1. Sr2Li11O3N3 (#187): r2SCAN net magnetization 0.00 μ_B/atom